Compound	Symmetry	Theory	Remark	ΔE_mix vs. Pmm2 TiTaCo2Al4 and Pmm2 TiTaCo2Ni4 [meV atom⁻¹]
Ni3Al5Co4Ta2Ti2	Cm	MACE-MPA-0 (machine-learned potential)	doubtful: the cell and its end members may not have kept one structure	64.20
Ni2Al2Co2TaTi	Cm	DFT (PBEsol)	doubtful: the cell and its end members may not have kept one structure	-12.27